Simulation summary

With DFT-r2SCAN, we obtain for NaZnAs (P-6m2) a volume of 22.6 Å³/atom.
With r2SCAN+SOC, we obtain for Y2HfAs3 (P-3m1) a volume of 22.7 Å³/atom.
With DFT-r2SCAN, we obtain for BaPbMgO2Br2 (Cm) a volume of 23.4 Å³/atom.
Calculations on MoP2 (C2/m) (at 3 GPa) with DFT-HSE06 yield a volume of 14.1 Å³/atom.
Calculations on CsAuZnSe2 (Cmme) with DFT-PBEsol yield a volume of 28.0 Å³/atom.
With HSEsol, we obtain for HfMoTiN3 (P-3m1) a volume of 10.1 Å³/atom.
With DFT-PBEsol, we obtain for Ti3Pt2PdIn2Al (Amm2) a volume of 16.6 Å³/atom.
Calculations on Ti3Ga5 (Pmmm) with DFT-HSE06 yield a volume of 15.5 Å³/atom.